Task: estimate the r2SCAN result for tetragonal Eu3Cr2O7 (europium chromium oxide) [I4/mmm, tetragonal].
Answer: density 7.75 g/cm³, decomposition energy ΔE_d (compound minus competing phases) 14 meV/atom, cohesive energy 5.73 eV atom⁻¹ and electronic density of states at the Fermi level N(E_F) 1.17 per eV per atom